DFT results

At the r2SCAN level, SrCaPd6Ga in Cm shows a density of states within about 0.4 eV of the Fermi level of 0.341 states/eV per atom, a shear modulus (Hill average) of 34.99 GPa, a Young's modulus (Hill average) of 94.36 GPa, an energy of mixing from Ca2Pd6Ga and Sr2Pd6Ga in the C2/m structure of 3.870 meV/atom, a Poisson's ratio (Hill average) of 0.348 and a longitudinal speed of sound in a polycrystal of 4.256 km/s.
According to r2SCAN, a neutral S monovacancy (site 2 of 6) in NbSnPtS6 in P3m1 (periodic cell with 36 atoms) has a density of states within about 0.4 eV of the Fermi level of 0.226 states/eV per atom.
At the r²SCAN+D3(BJ)-ATM level, Mo incorporated on the Cu sublattice (site 1 of 2) in Cu3SbSe4 in I-42m (16.7% Mo doping) shows a density of states within about 0.4 eV of the Fermi level of 0.254 states/eV per atom, a spin polarisation near the Fermi level of 31.96 %, a net spin moment of the cell of 1.034 μB and a largest spin moment on one atom of 0.901 μB.
According to r²SCAN+rVV10, a neutral Ni monovacancy in Pt2NiCu5 in Pbam (periodic cell with 32 atoms) has a density of states within about 0.4 eV of the Fermi level of 0.667 states/eV per atom.
According to optB88-vdW, Pt7ZnSi2 in I4/mmm has a density of states within about 0.4 eV of the Fermi level of 0.417 states/eV per atom.
According to HSE06, Zr substituting for Nb in CrTa2NbC4 in R3m (1 in 4) has a density of states within about 0.4 eV of the Fermi level of 0.226 states/eV per atom, a spin polarisation near the Fermi level of -3.56 %, a net spin moment of the cell of 9.975 μB and a largest spin moment on one atom of 2.502 μB.
At the AM05 level, B incorporated on the C sublattice (next to 1 Si and 3 W) in NbWSi2C4 in P3m1 (site fraction 1/16) shows a density of states within about 0.4 eV of the Fermi level of 0.364 states/eV per atom.
According to PBEsol, Sn incorporated on the Al sublattice (next to 3 Ag and 9 Al) in AgCu3Al3 in R3m (8.33% Sn doping) has a density of states within about 0.4 eV of the Fermi level of 0.307 states/eV per atom.
According to r2SCAN, Ni substituting for Cu (8-fold site) in Ag5Cu4 in I4/mmm (25% Ni) has a density of states within about 0.4 eV of the Fermi level of 0.395 states/eV per atom.
According to r2SCAN, Pb incorporated on the Mg sublattice in Ca2MgPt4Al3 in P-4m2 (site fraction 1/4) has a density of states within about 0.4 eV of the Fermi level of 0.456 states/eV per atom.
At the PBEsol level, Sc6As2SeS3 in C2 shows a density of states within about 0.4 eV of the Fermi level of 0.430 states/eV per atom, a shear modulus (Hill average) of 59.00 GPa, a Young's modulus (Hill average) of 147.7 GPa, a highest zone-centre vibration of the computed cell of 328.4 cm⁻¹, an energy of mixing from Sc3AsSe2 and Sc3AsS2 in the Immm structure of 1.217 meV/atom and a Poisson's ratio (Hill average) of 0.251.
At the r2SCAN level, a neutral P-on-Pd antisite defect (11-fold site) in ScPd7P2 in I4/mmm (periodic cell with 30 atoms) shows a density of states within about 0.4 eV of the Fermi level of 0.406 states/eV per atom.
At the HSE12s level, Y substituting for Sr in Sr2Ca2Au in C2/m (1 in 12) (remark: doubtful: the cells may differ in a second way, such as a distortion that only some of them made, so their differences needn't come from the stated change) shows a density of states within about 0.4 eV of the Fermi level of 0.884 states/eV per atom.
At the HISS level, Mo3CP in Cmcm shows a density of states within about 0.4 eV of the Fermi level of 0.477 states/eV per atom.
According to mBEEF, AuCu I has a density of states within about 0.4 eV of the Fermi level of 0.271 states/eV per atom.
At the PBEsol level, a neutral Bi monovacancy (site 1 of 2) in Ba8Bi5Se in I-4 (periodic cell with 28 atoms) shows a density of states within about 0.4 eV of the Fermi level of 0.148 states/eV per atom.
At the TASK level, Cd substituting for In (site 1 of 5) in Au4In5Sn3 in R3m (6.67% Cd) shows a density of states within about 0.4 eV of the Fermi level of 0.317 states/eV per atom.
At the r²SCAN+SOC level, Sr2Rh4Sn3Sb in C222 shows a density of states within about 0.4 eV of the Fermi level of 0.532 states/eV per atom.
At the BEEF-vdW level, Co incorporated on the Mn sublattice in MnFeRh4Al2 in P4/mmm (site fraction 1/4) shows a density of states within about 0.4 eV of the Fermi level of 0.523 states/eV per atom, a spin polarisation near the Fermi level of -39.46 %, a net spin moment of the cell of 33.98 μB and a largest spin moment on one atom of 3.676 μB.
According to r²SCAN+rVV10, a neutral Co monovacancy in CrRu2Co in P4/mmm (periodic cell with 32 atoms) (remark: doubtful) has a density of states within about 0.4 eV of the Fermi level of 1.031 states/eV per atom, a spin polarisation near the Fermi level of -15.12 %, a net spin moment of the cell of 1.62 μB and a largest spin moment on one atom of 2.669 μB.
At the r2SCAN level, Ti3Ta4VC4 in P3m1 shows a density of states within about 0.4 eV of the Fermi level of 0.579 states/eV per atom.
According to HSE12s, BaMn3O6 in C2/m (remark: not the ground state) has a density of states within about 0.4 eV of the Fermi level of 0.033 states/eV per atom, a spin polarisation near the Fermi level of 99.61 % and a largest spin moment on one atom of 3.502 μB.
According to PBEsol, Y2HfPt3Si4 in P-4m2 (remark: doubtful: it relaxed to a cell whose proportions differ from the given one's by over 8%) has a density of states within about 0.4 eV of the Fermi level of 0.348 states/eV per atom.
At the PBEsol level, a neutral W monovacancy (site 3 of 3) in Ta3W2Mo in Cmmm (periodic cell with 36 atoms) shows a density of states within about 0.4 eV of the Fermi level of 0.763 states/eV per atom.
At the r²SCAN+SOC level, Nb4AuZnC2 in P-6m2 shows a density of states within about 0.4 eV of the Fermi level of 0.453 states/eV per atom.
At the HSE06 level, a neutral Hf-on-Co antisite defect in HfCoPtIn in R3m (periodic cell with 32 atoms) shows a density of states within about 0.4 eV of the Fermi level of 0.180 states/eV per atom, a spin polarisation near the Fermi level of 49.00 %, a net spin moment of the cell of 4.237 μB and a largest spin moment on one atom of 1.879 μB.
According to rVV10, a neutral S monovacancy (site 3 of 3) in NbW3S3Se5 in Pm (periodic cell with 24 atoms) has a density of states within about 0.4 eV of the Fermi level of 0.346 states/eV per atom.
At the HSE06 level, Na incorporated on the Zr sublattice in ZrAgZn2 in P4/mmm (site fraction 1/8) (remark: doubtful: the average over energy may be far from the value at the Fermi level itself, and can even change the other way) shows a density of states within about 0.4 eV of the Fermi level of 0.406 states/eV per atom.
At the rev-vdW-DF2 level, Ti3TeSe2 in C2/m (remark: doubtful: it relaxed to a cell whose proportions differ from the given one's by over 8%) shows a density of states within about 0.4 eV of the Fermi level of 0.744 states/eV per atom and an energy of mixing from TiTe and TiSe in the P4/nmm structure of 9.878 meV/atom.
According to PBEsol, AuNi5Te8 in I-4m2 has a density of states within about 0.4 eV of the Fermi level of 0.610 states/eV per atom.
At the PBEsol level, a neutral Nb monovacancy (site 2 of 5) in Nb14WFe in P4/mmm (periodic cell with 32 atoms) shows a density of states within about 0.4 eV of the Fermi level of 1.046 states/eV per atom.
At the r2SCAN level, Hf5ZnSb3 in P63/mcm shows a density of states within about 0.4 eV of the Fermi level of 0.428 states/eV per atom.